Task: estimate the DFT-r2SCAN result for Cd$_{4}$Hg$_{2}$SeTe$_{5}$ in #8.
Answer: hole mass (harmonic mean over directions) 0.130 m_e

Q: What does DFT-r2SCAN give for Sc$_{6}$TeO$_{12}$ in #148 (remark: doubtful)?
A: The hole mass (harmonic mean over directions) is 1.540 m_e.

Task: estimate the rev-vdW-DF2 result for GaAlSe2 in P-6m2.
Answer: hole mass (harmonic mean over directions) 0.298 m_e and median energy of the optical transitions 4.652 eV

Task: estimate the optPBE-vdW result for C$_{14}$H$_{4}$Br$_{6}$N$_{4}$ in #2.
Answer: hole mass (harmonic mean over directions) 2.324 m_e

Task: estimate the SOGGA result for rhombohedral tetraaluminium tricarbide (shear strain of +2.25% between the [0001] and [11$\bar{2}$0] directions).
Answer: hole mass (harmonic mean over directions) 0.725 m_e, energy relative to the unstrained cell 1.871 meV/atom and shear stress 2.326 GPa

Task: estimate the DFT-r2SCAN result for BaPbSn$_{2}$O$_{6}$ in #25 (-3% (010) biaxial strain).
Answer: hole mass (harmonic mean over directions) 1.377 m_e, energy relative to the unstrained cell 28.73 meV/atom and mean in-plane stress, positive in tension -11.23 GPa

Q: What does MVS give for ordered Sr$_{0.8}$Ba$_{0.2}$O in #87 (remark: doubtful)?
A: The hole mass (harmonic mean over directions) is 0.918 m_e.

Q: What does DFT (LDA) give for CaCdPH in #186 (-1% (0001) biaxial strain)?
A: The hole mass (harmonic mean over directions) is 0.508 m_e.

Q: What does DFT-PBEsol give for SbGaBr$_{6}$ in #148?
A: The hole mass (harmonic mean over directions) is 0.995 m_e.

Task: estimate the r²SCAN+D3(BJ) result for PbZn2O3 in Immm (at 2.5 GPa).
Answer: hole mass (harmonic mean over directions) 0.844 m_e

Task: estimate the r²SCAN+D3(BJ) result for ordered As$_{2}$Te$_{1.5}$S$_{1.5}$ in #8 (+2.4% (001) biaxial strain).
Answer: hole mass (harmonic mean over directions) 0.778 m_e, energy relative to the unstrained cell 5.716 meV/atom and mean in-plane stress, positive in tension 1.472 GPa

Task: estimate the rev-vdW-DF2 result for As$_{2}$SSe$_{2}$ in #12 (under 0.5 GPa).
Answer: hole mass (harmonic mean over directions) 0.408 m_e and median energy of the optical transitions 2.379 eV

Q: What does DFT-PBEsol give for CdGa4P4Se in R3m (on the lattice of CdGa4As4Se)?
A: The hole mass (harmonic mean over directions) is 0.136 m_e.

Task: estimate the rev-vdW-DF2 result for CSe$_{2}$ (carbon diselenide) in #205 (under 6 GPa).
Answer: hole mass (harmonic mean over directions) 0.614 m_e

Task: estimate the WC result for Pb3MoO6 in C2/m (-3% biaxial strain in the (001) plane).
Answer: hole mass (harmonic mean over directions) 0.606 m_e

Task: estimate the DFT-PBEsol result for Cu$_{4}$Al$_{2}$InBS$_{8}$ in #5.
Answer: hole mass (harmonic mean over directions) 0.744 m_e

Task: estimate the DFT-PBEsol result for Cd$_{3}$MgS$_{2}$Te$_{2}$ in #25 (-1.6% (100) biaxial strain).
Answer: hole mass (harmonic mean over directions) 0.246 m_e, energy relative to the unstrained cell 3.588 meV/atom and mean in-plane stress, positive in tension -1.145 GPa

Task: estimate the DFT (LDA) result for CaGaAsO in #186 (shear strain of +0.75% between the [0001] and [1$\bar{1}$00] directions).
Answer: hole mass (harmonic mean over directions) 0.194 m_e

Q: What does DFT-r2SCAN give for Ga$_{2}$Al$_{2}$NP$_{3}$ in #8 (-1% (100) biaxial strain)?
A: The hole mass (harmonic mean over directions) is 0.294 m_e, the energy relative to the unstrained cell is 2.733 meV/atom and the mean in-plane stress, positive in tension is -2.546 GPa.

Task: estimate the DFT-r2SCAN result for CO$_{2}$ (carbon dioxide) in #15 (under 1.5 GPa).
Answer: hole mass (harmonic mean over directions) 2.967 m_e

Task: estimate the GLLB-SC result for Al$_{2}$Te$_{3}$ (dialuminum tritelluride) in #44.
Answer: hole mass (harmonic mean over directions) 0.728 m_e

Task: estimate the DFT-PBEsol result for Ba2Bi2O5 in P21/c.
Answer: hole mass (harmonic mean over directions) 1.351 m_e

Q: What does vdW-DF-cx give for Zn$_{4}$HgSeTe$_{4}$ in #1 (+1.6% (001) biaxial strain)?
A: The hole mass (harmonic mean over directions) is 0.145 m_e.

Q: What does rVV10 give for C$_{8}$H$_{18}$N$_{2}$Te$_{4}$ in #12?
A: The hole mass (harmonic mean over directions) is 0.738 m_e.